Simulation summary

1. ScAl5N6 in P31m: GGA-PBE (remark: doubtful: the cell and its end members may not have kept one structure) mixing energy relative to AlN and ScN in the P63mc structure 54.63 meV atom⁻¹
2. AlCu in P-6m2, (11-20) surface, 13.8 Å film: LDA computed band gap Eg 0.00 eV [expt.: bulk AlCu (body-centered orthorhombic): band gap = 0 eV (metallic, no gap)]
3. TlGaPAs in R3m, neutral As-on-Ga antisite, 28-atom cell, from the pure elements: GGA-PBEsol E_form 1.78 eV
4. Ga5AsSb4 in I-4, #82: MACE-MPA-0 (machine-learned potential) B0 49 GPa
5. Ti2CuAl3 in Cm, #8: GGA-PBE density of electronic states g(E) within roughly 0.4 eV on either side of the Fermi level 0.721 states/eV per atom
6. In4PSb3 in Pmm2, #25, neutral In-site vacancy (next to 1 P and 3 Sb), 32 atoms per supercell: r²SCAN average outward movement of the atoms coordinating the defect site -0.368 Å, largest atomic shift in the host crystal 0.488 Å
7. Al2ScGaN4 in Cm, #8: GGA-PBEsol avg. distance from Al to its 6 NNs 2.076 Å
8. Sb3AsSe3 in R3m, #160, neutral Sb-on-Se antisite, supercell size: 28 atoms, reference: pure elements: r²SCAN (remark: doubtful: it includes the strain energy of another functional's geometry) E_form 1.31 eV
9. Sr6SiGeO2 in Imm2, #44, N on the O site, 25% N doping: PBEsol+D3(BJ) computed occupied-unoccupied gap 0.000 eV
10. AlIn3GaP3As2 in Pm, #6: GGA-PBE (remark: doubtful: the gap is so narrow that the bands may be inverted) CBM effective mass 0.06 m_0
11. Sn4Si3Ge5 in Cm, #8: PET-MAD-S 1.6 (machine-learned potential) B0 58 GPa
12. HfNb2CN2 in P-3m1, #164, Zr on the Nb site, 25% Zr doping: GGA-PBE density of electronic states g(E) within roughly 0.4 eV on either side of the Fermi level 0.336 states/eV per atom
13. Rb2ClI (110) in P4/mmm, #123, 5.8 Å thick: r²SCAN electron affinity χ 1.13 eV
14. InVC2 in R3m, #160: LDA CBM effective mass 0.76 m_0
15. W2TiMoO8 in Cm, N substituting for O (site 6 of 8), 12.5% N: r2SCAN+rVV10 density of electronic states g(E) within roughly 0.4 eV on either side of the Fermi level 0.161 states/eV per atom
16. InAl2N3 (110) in Cmc2_1, #36, 9.8 Å thick: SevenNet-l3i5 (machine-learned potential) surface energy γ 1.68 J m-2
17. ScNbN2Br2, C on the N site (site 2 of 2) in a sheet, 25% C doping: GGA-PBE (remark: doubtful) workfunction 6.81 eV
18. SC16 GaAs (001), 10.6 Å thick: r²SCAN surface energy γ 0.54 J m-2 [expt.: GaAs (F-43m): surface energy = 0.87 J/m² ((110) face, fracture energy, fracture experiments)]
19. Sn2Si3C4Ge (11-20) in P3m1, #156, 6.9 Å thick: PET-OMAD-S (machine-learned potential) surface energy γ 1.29 J m-2
20. β-TaNO (010) in P2_1/c, #14, 7.6 Å thick: WC electron affinity χ 2.54 eV
21. CdHgZnTe3 in C2, #5: GGA-PBEsol (remark: doubtful: it relaxed to a cell whose proportions differ from the given one's by over 8%) volume per atom 32.1 Å3/atom
22. tetragonal WSi2 in I4/mmm, (101) surface, 11.9 Å film: PET-OMat-S (machine-learned potential) surface energy γ 2.11 J m-2
23. MnRuP2 in P21/m, (001) surface, 18.0 Å film: GGA-PBEsol (remark: doubtful) workfunction 5.15 eV
24. Cu2Al3, (0001) film, about 10 Å thick, with Ir for the outermost Al: GGA-PBEsol workfunction 4.79 eV
25. GeSiS4 in I-4, neutral Si interstitial, 30-atom cell: HSE06@PBE computed widest gap in the density of states around EF 1.882 eV, computed occupied-unoccupied gap 1.882 eV
26. Co3Pd (100) in Imm2, #44, 5.1 Å thick: GGA-PBEsol net spin moment 1.49 μB/atom
27. MoSn2S6 in R-3, sheet, 1 layer: r²SCAN computed band gap Eg 0.00 eV
28. FePtNi2 (11-20) in P-6m2, #187, 3.9 Å thick: EAM (force field) surface energy γ 2.30 J m-2
29. HfSnO4 (010) in Cmmm, #65, 10.4 Å thick: HSE computed min. direct gap 2.943 eV
30. Al3P2As (11-20) in P3m1, #156, 3.9 Å thick: HSE06@PBE ionization energy 6.35 eV
31. Ta2N2SeS in P4mm, #99: GGA-PBEsol density of electronic states g(E) within roughly 0.4 eV on either side of the Fermi level 0.084 states/eV per atom, polycrystalline shear modulus in the Voigt-Reuss-Hill approximation 62.62 GPa, Young's modulus (Voigt–Reuss–Hill average) 170.9 GPa, mixing energy relative to TaNS and TaNSe in the P4/nmm structure 9.377 meV atom⁻¹, ν_VRH 0.364, longitudinal sound speed in the polycrystalline material 5.270 km s⁻¹
32. half-Heusler ScAuSn in F-43m, #216, Bi on the Sn site, on 1 of 8 sublattice sites: r²SCAN (remark: doubtful: it includes the strain energy of another functional's geometry) substitution energy 0.99 eV